Calculations on the (10-10) facet of Ba2Sr2HgMn2O9 (P321, No. 150) with r²SCAN+U yield a surface energy σ of 0.95 J/m².
With r2SCAN meta-GGA, we obtain for the (102) facet of Sr2Br3F13 (P-1, No. 2) (remark: perhaps lowered by a distortion) a surface energy σ of 0.17 J/m².
Calculations on the (013) surface of HoScHg (Pnma) with DFT (PBEsol) yield a surface energy σ of 1.33 J/m².
Calculations on the (10-2) facet of Pr2FeAlN4 (P2_1/m, No. 11) with r2SCAN meta-GGA yield a surface energy σ of 1.44 J/m².
Calculations on the (12-32) facet of Si5C6 (R-3c, No. 167) with r2SCAN meta-GGA yield a surface energy σ of 2.59 J/m².
With r2SCAN meta-GGA, we obtain for the (10-12) facet of WP (P6_3/mmc, No. 194) a surface energy σ of 1.53 J/m².
Calculations on the (10-1) facet of La2ThSc3Bi4Sb2 (C2/m, No. 12) with r2SCAN meta-GGA yield a surface energy σ of 0.53 J/m².
Calculations on the (331) facet of Os2TiAl (Fm-3m, No. 225) with r2SCAN meta-GGA yield a surface energy σ of 3.04 J/m².
With r2SCAN meta-GGA, we obtain for the (10-12) facet of TaWAs2 (P-6m2, No. 187) a surface energy σ of 1.59 J/m².
With r2SCAN meta-GGA, we obtain for the (110) facet of Ta5W4B2 (Pmmn, No. 59) a surface energy σ of 3.22 J/m².
Calculations on the (01-1) facet of Fe4Ni3 (P-1, No. 2) with r2SCAN meta-GGA yield a surface energy σ of 2.45 J/m².
Calculations on the (01-12) facet of Pb2FeOsO6 (R3, No. 146) with r2SCAN meta-GGA yield a surface energy σ of 0.88 J/m².
Calculations on the (203) facet of CaAg4Al8Si (P4mm, No. 99) with r2SCAN meta-GGA yield a surface energy σ of 1.11 J/m².
With r2SCAN meta-GGA, we obtain for the (01-15) facet of Li4Mo3CrSi4B4P16 (R3m, No. 160) (spin-unpolarized) (remark: may be polar) a surface energy σ of 1.22 J/m².
Calculations on the (100) facet of ScHfPd6 (Fm-3m, No. 225) with r2SCAN meta-GGA yield a surface energy σ of 2.03 J/m².
With r2SCAN meta-GGA, we obtain for the (111) surface of Pt2Si (Fm-3m) a surface energy σ of 1.29 J/m².
With r²SCAN+rVV10, we obtain for the (2-1-13) facet of Ir2Si3Te3 (R-3, No. 148) a surface energy σ of 1.30 J/m².
With r2SCAN meta-GGA, we obtain for the (114) facet of Fe3Pt (Immm, No. 71) a surface energy σ of 2.27 J/m².
Calculations on the (11-3) surface of In3AsS3 (Cm) with r²SCAN+rVV10 yield a surface energy σ of 0.62 J/m².
Calculations on the (11-24) facet of DyZrB4 (P6/mmm, No. 191) with r2SCAN meta-GGA yield a surface energy σ of 2.63 J/m².
Calculations on the (121) facet of MgBeSiO4 (Pnma, No. 62) with r2SCAN meta-GGA yield a surface energy σ of 1.40 J/m².
Calculations on the (0001) facet of LuCuTe2 (P3m1, No. 156) with r2SCAN meta-GGA (remark: may be polar) yield a surface energy σ of 0.24 J/m².
Calculations on the (010) facet of BeGaAsTe (Pna2_1, No. 33) with r²SCAN+rVV10 yield a surface energy σ of 0.63 J/m².
With r2SCAN meta-GGA, we obtain for the (10-11) surface of Ti7NbN8 (P63/mmc) a surface energy σ of 2.67 J/m².
Calculations on the (010) facet of Tl5SrTiNbSe8 (Pc, No. 7) with r²SCAN+rVV10 yield a surface energy σ of 0.29 J/m².
Calculations on the (02-21) facet of SrTiO3 (R-3c, No. 167) with r2SCAN meta-GGA yield a surface energy σ of 1.20 J/m².
With r2SCAN meta-GGA, we obtain for the (010) facet of Mg2ZnO3 (Immm, No. 71) a surface energy σ of 1.01 J/m².
With r²SCAN+rVV10, we obtain for the (001) facet of MgHgCd2Se4 (I-42m, No. 121) a surface energy σ of 0.59 J/m².
With r²SCAN+rVV10, we obtain for the (111) facet of beta-PbF2 a surface energy σ of 0.37 J/m².
Calculations on the (221) surface of L12 TiAl3 (Pm-3m) with r2SCAN meta-GGA yield a surface energy σ of 1.40 J/m².
Calculations on the (-111) facet of CsTl3Sn4S6 (P-1, No. 2) with r²SCAN+rVV10 yield a surface energy σ of 0.30 J/m².
With r2SCAN meta-GGA, we obtain for the (11-20) facet of CaTiO3 (R3c, No. 161) a surface energy σ of 1.24 J/m².